Calculated properties

compound	system	theory	remark	result
slab model of the orthorhombic Pca21 HfO2 (101) surface (free-standing, 8 cation layers)	top and bottom surfaces each with 4 adsorbed H2O per 36 Å² cell, polar direction c	r²SCAN+rVV10	not checked against measurements; it may have no barrier to the lower form; only metastable	cation layer 7–8 spacing (numbering from the +P face) 1.855 angstrom
M-phase (P21/c) Hf0.5Zr0.5O2 (001) film with 12 layers of metal ions and vacuum on both sides	alternating Hf/Zr atomic layers, clean surfaces	r²SCAN+rVV10	not checked against measurements	out-of-plane distance between metal-ion layers 7 and 8, numbered from the termination with the higher vacuum level 2.610 angstrom; out-of-plane distance between metal-ion layers 8 and 9, numbered from the termination with the higher vacuum level 2.614 angstrom; out-of-plane distance between metal-ion layers 9 and 10, numbered from the termination with the higher vacuum level 2.621 angstrom; out-of-plane distance between metal-ion layers 10 and 11, numbered from the termination with the higher vacuum level 2.633 angstrom; out-of-plane distance between metal-ion layers 11 and 12, numbered from the termination with the higher vacuum level 2.642 angstrom
slab model of the orthorhombic Pca21 ZrO2 (101) surface (free-standing, 8 cation layers)	polar axis [001], no adsorbates	r²SCAN+rVV10	not checked against measurements; it may have no barrier to the lower form; only metastable	cation layer 7–8 spacing (numbering from the +P face) 1.608 angstrom